(201)-oriented Ge5Se7 surface (#12)
functional: r2SCAN+rVV10
workfunction: 5.14 eV

(10-10)-oriented FeMn5Ge3 surface (#193)
functional: r2SCAN
E_ads(H) from r2SCAN: -0.57 eV
E_ads(N) from r2SCAN: -0.26 eV
r²SCAN adsorption energy difference ΔE_H* − ΔE_N*: -0.31 eV

BeCdO2 (#122)
functional: r2SCAN+rVV10
DOS effective mass of electrons mde: 0.34 m₀
valence-band DOS effective mass: 8.09 m₀
minimum energy separation to the next conduction band for states near the CBM: 4.16 eV
effective electron mass mn* in the direction of lowest mass: 0.34 m₀
heaviest principal electron mass: 0.35 m₀
energy separation between the CBM and the opposite-spin conduction band edge: 0.00 eV

CdZn2O3 (Cmc21)
functional: derived from HSE06, and from the study of doping limits (r2SCAN, against HSE06's band edges)
Fermi energy range ΔEF between the two doping limits: 3.32 eV